DFT results

We ran DFT (r2SCAN) on Cs2SiSe3 [C2/m] and found that its volume per atom is 37.8 Å³ per atom.
When Ba2GdCu3O7 [Pmmm] is calculated with DFT (r2SCAN), the volume per atom is 13.3 Å³ per atom.
We ran DFT (r2SCAN) on TlCu2InS4 [I-4] and found that its volume per atom is 21.7 Å³ per atom.
We ran DFT (r2SCAN) on Cu4Re3O13 [P-42m] and found that its volume per atom is 28.4 Å³ per atom.
We ran DFT (r2SCAN) on La2Ru2Rh3B4 [Fmmm] and found that its volume per atom is 14.2 Å³ per atom.
When Si2(CN2)N2 [Aea2] is calculated with DFT (r2SCAN), the volume per atom is 13.2 Å³ per atom.
When LiMg2AlO4 [Cmmm] is calculated with DFT (r2SCAN), the volume per atom is 8.7 Å³ per atom.
We ran DFT-PBEsol on CsPaF6 [Cmme] and found that its volume per atom is 19.5 Å³ per atom.
When Pt3Ga3Sn4 [Im-3m] is calculated with DFT (r2SCAN), the volume per atom is 20.1 Å³ per atom.
We ran DFT (r2SCAN) on TbPt3Ge4 [C2/m] and found that its volume per atom is 17.9 Å³ per atom.
When CrOCl [Pmmn] is calculated with PBE+U, the volume per atom is 18.5 Å³ per atom.
We ran r2SCAN+rVV10 on Rb2ThBr6 [I4/m] and found that its volume per atom is 36.7 Å³ per atom.
When PbZn4HfO8 [C2/m] is calculated with DFT (r2SCAN), the volume per atom is 12.0 Å³ per atom.
We ran DFT (r2SCAN) on ZrCdAs2 [P-4m2] and found that its volume per atom is 28.4 Å³ per atom.
We ran DFT (r2SCAN) on LiLu2NbO6 [P2_1/c] and found that its volume per atom is 11.6 Å³ per atom.
When LiBiTe2 [I4_1/amd] is calculated with r2SCAN+rVV10, the volume per atom is 29.6 Å³ per atom.